Computed values

the reaction SiClCH2CHCH2* → CH2CHCH2* + SiCl* on Si-terminated IrSi(011) (axes b < a < c) by rev-vdW-DF2 (remark: not checked against measurements) → Δ$_r$E for separately adsorbed species 0.22 eV
bare TiN(100), reaction MoCl5 → MoCl4* + Cl*, 1.16 nm² cell by rev-vdW-DF2//r2SCAN+rVV10 (remark: not checked against measurements) → energy change of reaction from isolated reactants to adsorbed products -5.97 eV
OH-terminated a-WO$_3$ (4.1 OH/nm²) as a model for tungsten native oxide, reaction O-H* + Ru(EtCp)2 → O-Ru(EtCp)* + EtCpH (Ru(EtCp)2 = bis(ethylcyclopentadienyl)ruthenium) at a full inhibitor layer of (dimethylamino)trimethylsilane (bound by SiMe3(NMe2) + H* → SiC3H9* + C2H7N; 2.7 per nm²), less one molecule per cell,, 1.46 nm² surface unit cell by HSE06-D3(BJ)//r2SCAN+rVV10 (remark: not checked against measurements; one patch of a glass that a learned potential made) → energy change of reaction from isolated reactants to adsorbed products 2.10 eV, reaction energy including product desorption, relative to the separated reactants 1.89 eV
clean (110) surface of molybdenum, reaction Hf(NEtMe)4 → C12H31HfN4* + H* (by C-H scission; Hf(NEtMe)4 = tetrakis(ethylmethylamido)hafnium), 1.12 nm² surface unit cell by optB88-vdW//r2SCAN+rVV10 (remark: not checked against measurements) → energy change of reaction from isolated reactants to adsorbed products -3.64 eV
clean (110) surface of tungsten, reaction SiH(NMe2)3 → SiH(NMe2)2* + NMe2* (SiH(NMe2)3 = tris(dimethylamino)silane) at a full inhibitor layer of (dimethylamino)trimethylsilane (bound by SiMe3(NMe2) → SiC5H14N* + ½ H2; 2.0 per nm²), 1.48 nm² surface unit cell by optB88-vdW//r2SCAN+rVV10 (remark: not checked against measurements; other bonds change too; the inhibitors move aside, over an unknown barrier) → energy change of reaction from isolated reactants to adsorbed products 0.68 eV
amorphous HfO2 with 6.7 F per nm², ligand transfer F* + In(CH3)3 → CH3* + InF(CH3)2, which hands CH3 to a top Hf atom (originally bonded to 5 F and 1 O), 1.19 nm² cell by ωB97M-V//r2SCAN+rVV10 (remark: not checked against measurements; one patch of a glass that a learned potential made; the ligand ends on another atom; the surface is metastable, as it has a lower form) → reaction energy at infinite separation of both reactants and products 1.31 eV, product desorption energy 1.82 eV
AlH$_2$I(a) → AlH$_2$(a) + I(a) on RhAl(110)-Al/Rh by r2SCAN+rVV10//rev-vdW-DF2 (remark: this method puts whole depositions too far uphill; a bond is so stretched that an adsorbate may be little more than its pieces) → Δ$_r$E for separately adsorbed species -0.17 eV
cyclo[C(C)CHCHCHCH]* + * → cyclo[C(C)CCHCHCH]* + H* over Ir(111) by r2SCAN+rVV10//rev-vdW-DF2 (remark: not checked against measurements) → Δ$_r$E for separately adsorbed species 0.34 eV
the reaction AlH3Br* + TiBr3* → TiHBr3* + AlH2Br* on Al-terminated γ-TiAl(110) by rev-vdW-DF2 (remark: this method puts whole depositions too far uphill; a bond is so stretched that an adsorbate may be little more than its pieces) → Δ$_r$E for separately adsorbed species -0.25 eV
amorphous SiO$_2$ with a surface OH concentration of 4.1 per nm², reaction O-H* + O-MoOCl3* → (O)2MoOCl2* + HCl (later ligand exchange; following O-H* + MoOCl4 → O-MoOCl3* + HCl; the grafted Mo is bonded to one O and one OH of the surface), surface cell area 1.45 nm² by rev-vdW-DF2//r2SCAN+rVV10 (remark: not checked against measurements; one patch of a glass that a learned potential made) → overall reaction energy, products separated 0.58 eV, reaction energy ΔE before by-product desorption, products adsorbed 0.34 eV, desorption energy of the gaseous product 0.25 eV
HCHO* dissociation to CH$_2$* and O* on the Ru(0001) surface with 1.9 preadsorbed EtCp ligands per nm², 1.59 nm² surface supercell by RPBE//rev-vdW-DF2 (remark: not checked against measurements) → Δ$_r$E for separately adsorbed species -0.46 eV
bare tetragonal W2N(001), of the β-Mo2N type, reaction SiMe3(NMe2) → SiMe3* + NMe2* (SiMe3(NMe2) = (dimethylamino)trimethylsilane), 1.46 nm² surface unit cell by optB88-vdW//r2SCAN+rVV10 (remark: not checked against measurements; its electronic state is in doubt; the slab has a lower form) → energy change of reaction from isolated reactants to adsorbed products -1.42 eV
dissociation of adsorbed cyclo[CH(SiI)CHCHCHCH] into adsorbed Cp and SiI on the Si-terminated (112) surface of tetragonal MoSi$_2$ by rev-vdW-DF2 (remark: not checked against measurements; the surface itself rearranges) → Δ$_r$E for separately adsorbed species 0.45 eV
loss of one F atom from adsorbed SiH$_2$F$_2$ to the surface, forming SiH$_2$F* and F*, on Si-terminated TaSi$_2$(10$\bar{1}$2) by RPBE//rev-vdW-DF2 (remark: not checked against measurements) → Δ$_r$E for separately adsorbed species -0.01 eV
reaction acac* → CH3C(O)CHC(CH2)O* + H* on Si-terminated CoSi2(111), acac: acetylacetonate by r2SCAN+rVV10//rev-vdW-DF2 (remark: not checked against measurements) → Δ$_r$E for separately adsorbed species -0.47 eV
the reaction CH3NH* → CH3* + NH* on Si-terminated Mo3Si(110) by r2SCAN+rVV10//rev-vdW-DF2 (remark: not checked against measurements) → Δ$_r$E for separately adsorbed species -0.16 eV
reaction Mo((CH3)3CNH)N* → MoN* + (CH3)3CNH* on Mo/N-terminated β-Mo2N(001) by r2SCAN+rVV10//rev-vdW-DF2 (remark: this method puts whole depositions too far uphill) → Δ$_r$E for separately adsorbed species 0.68 eV
H-terminated Si(001)-(2×1) stepped surface whose SB step edges are rebonded, reaction H* + H* → H2(g) (recombinative desorption) at two neighbouring rebonded atoms at a step's foot (Si-H and Si-H), surface cell area 4.73 nm² by RPBE//r2SCAN+rVV10 (remark: not checked against measurements) → overall reaction energy, products separated 2.11 eV, reaction energy ΔE before by-product desorption, products adsorbed 2.14 eV, desorption energy of the gaseous product -0.03 eV
dissociation of adsorbed CH$_3$NCH$_2$O into adsorbed CH$_3$NCHO and H on Cu(111) by r2SCAN+rVV10//rev-vdW-DF2 (remark: not checked against measurements) → Δ$_r$E for separately adsorbed species -0.74 eV
glassy As$_2$Se$_3$, reaction As-As + H2O → As-OH + H-As of one molecule with one As-As bond, avg. over 3 typical bond sites by r2SCAN on r2SCAN+rVV10 geometries (remark: the same calculation in r2SCAN+rVV10 missed its lab check on reaction energies; a learned potential made the glass; many such bonds gave no path; at some sites the attacked bond doesn't fully break) → product-state energy with the free molecule plus empty glass as the zero of energy (negative = more stable) 1.11 eV
AlCl2F* → AlCl2* + F* on Al/Ir-terminated IrAl(110) by r2SCAN+rVV10//rev-vdW-DF2 (remark: this method puts whole depositions too far uphill) → Δ$_r$E for separately adsorbed species 0.94 eV
bond cleavage in SiH$_2$N(CH$_3$)$_2$* to yield N(CH$_3$)$_2$* and SiH$_2$* on the Si-terminated TiSi(210) slab (bulk cell with b < c < a) by rev-vdW-DF2 (remark: not checked against measurements) → Δ$_r$E for separately adsorbed species 0.42 eV
loss of one H atom from adsorbed CH$_3$CHCHC to the surface, forming CH$_2$CHCHC* and H*, on Al-terminated RuAl(100) by RPBE//rev-vdW-DF2 (remark: not checked against measurements) → Δ$_r$E for separately adsorbed species 0.34 eV
Al(C$_2$H$_5$)$_3$I(a) → Al(C$_2$H$_5$)$_3$(a) + I(a) on Al$_3$Sc(111)-Al/Sc by r2SCAN+rVV10//rev-vdW-DF2 (remark: this method puts whole depositions too far uphill) → Δ$_r$E for separately adsorbed species -0.46 eV
amorphous Si3N4 with 4.3 NH2 and 4.3 NH per nm², reaction NH2* + aniline → NHPh* + NH3 (surface group's replacement), 1.16 nm² cell by RPBE//r2SCAN+rVV10 (remark: not checked against measurements; its edge-sharing tetrahedra may be unusually reactive; one patch of a glass that a learned potential made) → energy of reaction ΔE$_r$ (reactants and products both separated) 0.14 eV, reaction energy from isolated reactants to adsorbed products (before desorption) 0.05 eV, desorption energy of the gas-phase product 0.09 eV
W(CH$_3$)$_4$(ads) → W(CH$_3$)$_3$(ads) + CH$_3$(ads) on Si-terminated t-WSi$_2$(112) by rev-vdW-DF2 (remark: this method puts whole depositions too far uphill) → Δ$_r$E for separately adsorbed species -1.14 eV
the reaction Al(CH3)2* → Al(CH3)* + CH3* on Al/Ni-terminated NiAl(110) by optB88-vdW//rev-vdW-DF2 (remark: this method puts whole depositions too far uphill) → Δ$_r$E for separately adsorbed species 0.37 eV
cyclo[CH$_2$CH$_2$CH$_2$CH$_2$CH$_2$CH$_2$]* + * → cyclo[CH$_2$CH$_2$CH$_2$CH$_2$CH$_2$CH]* + H* over Rh(111) by r2SCAN+rVV10//rev-vdW-DF2 (remark: not checked against measurements; the slab's lower magnetic state isn't used) → Δ$_r$E for separately adsorbed species -0.07 eV
the reaction cyclo[CCHCHCHCHCH]* → cyclo[CCCHCHCHCH]* + H* on Al-terminated Al3Ti(110) by RPBE//rev-vdW-DF2 (remark: not checked against measurements) → Δ$_r$E for separately adsorbed species 0.74 eV
PH$_2$(a) → PH(a) + H(a) on CoSi(100)-Co/Si by rev-vdW-DF2 (remark: not checked against measurements) → Δ$_r$E for separately adsorbed species -0.12 eV
loss of one N atom from adsorbed CH$_2$N to the surface, forming CH$_2$* and N*, on Si-terminated NiSi$_2$(111) by optB88-vdW//rev-vdW-DF2 (remark: not checked against measurements) → Δ$_r$E for separately adsorbed species 0.79 eV
2×1 reconstruction of the Si$_{0.5}$Ge$_{0.5}$ (100) surface terminated with one chlorine per dimerized atom, reaction Cl* + SiHCl3 → H* + SiCl4, 1.22 nm² surface unit cell by rev-vdW-DF2//r2SCAN+rVV10 (remark: not checked against measurements; one random arrangement of the alloy) → energy change of reaction from isolated reactants to adsorbed products -0.45 eV, reaction energy including product desorption, relative to the separated reactants -0.14 eV, desorption energy of the gaseous by-product 0.31 eV